Formula  Symmetry  experiment  Method  Result
Mg3Al2Se6  No. 146  -  DFT-r2SCAN  calculated density 3.42 g/cm^3; energy above the lowest-energy combination of other phases 39 meV/atom; cohesive energy (E_coh) 3.74 eV per atom
AgGaMo2O8  C2/c  -  DFT-r2SCAN  calculated density 5.99 g/cm^3; energy above the lowest-energy combination of other phases 14 meV/atom; cohesive energy (E_coh) 5.13 eV per atom
Na2(BH4)F  No. 160  -  DFT-r2SCAN  calculated density 1.71 g/cm^3; cohesive energy (E_coh) 3.26 eV per atom
Nb4GaC3  No. 194  -  DFT-r2SCAN  calculated density 7.69 g/cm^3; energy above the lowest-energy combination of other phases -12 meV/atom; cohesive energy (E_coh) 7.09 eV per atom; electronic density of states at the Fermi level N(EF) 0.28 per eV per atom
Sr4Bi3  No. 220  -  DFT-r2SCAN  calculated density 6.17 g/cm^3; energy above the lowest-energy combination of other phases 25 meV/atom; cohesive energy (E_coh) 3.09 eV per atom; electronic density of states at the Fermi level N(EF) 0.82 per eV per atom
Gd2Ni2Al  No. 71  -  DFT-r2SCAN  calculated density 8.05 g/cm^3; energy above the lowest-energy combination of other phases -12 meV/atom; cohesive energy (E_coh) 4.65 eV per atom; electronic density of states at the Fermi level N(EF) 0.71 per eV per atom
Hg3ZnTe4  No. 121  -  r²SCAN+rVV10  calculated density 7.43 g/cm^3; energy above the lowest-energy combination of other phases 4 meV/atom; cohesive energy (E_coh) 1.99 eV per atom
TiNiPt6  No. 123  -  DFT-r2SCAN  calculated density 18.05 g/cm^3; energy above the lowest-energy combination of other phases -3 meV/atom; cohesive energy (E_coh) 5.96 eV per atom; electronic density of states at the Fermi level N(EF) 0.95 per eV per atom
Ni3(PO4)2·8H2O  No. 12  density = 2.85 g/cm³  r²SCAN+U+rVV10  calculated density 2.99 g/cm^3; energy above the lowest-energy combination of other phases -11 meV/atom
HgCdSeS  R3m  -  r²SCAN+rVV10  calculated density 6.53 g/cm^3; energy above the lowest-energy combination of other phases 54 meV/atom; cohesive energy (E_coh) 2.43 eV per atom
Ti3SnO8  P2  -  r²SCAN+U  calculated density 5.06 g/cm^3; energy above the lowest-energy combination of other phases 20 meV/atom
CePd2Sn2  P21/m  -  DFT-r2SCAN  calculated density 8.72 g/cm^3; energy above the lowest-energy combination of other phases -9 meV/atom; cohesive energy (E_coh) 4.54 eV per atom; electronic density of states at the Fermi level N(EF) 0.58 per eV per atom
Ni5Pd12Zn  No. 65  -  DFT-r2SCAN  calculated density 10.95 g/cm^3; energy above the lowest-energy combination of other phases 8 meV/atom; cohesive energy (E_coh) 4.20 eV per atom; electronic density of states at the Fermi level N(EF) 0.67 per eV per atom
V3Se4  No. 12  -  r²SCAN+rVV10  calculated density 5.83 g/cm^3; energy above the lowest-energy combination of other phases -34 meV/atom; cohesive energy (E_coh) 4.71 eV per atom; electronic density of states at the Fermi level N(EF) 0.10 per eV per atom
KSnS3  No. 2  -  r²SCAN+rVV10  calculated density 3.22 g/cm^3; energy above the lowest-energy combination of other phases 22 meV/atom; cohesive energy (E_coh) 3.52 eV per atom
Hf3Ni4As4  Pm  -  DFT-r2SCAN  calculated density 10.23 g/cm^3; energy above the lowest-energy combination of other phases 6 meV/atom; cohesive energy (E_coh) 5.26 eV per atom; electronic density of states at the Fermi level N(EF) 0.14 per eV per atom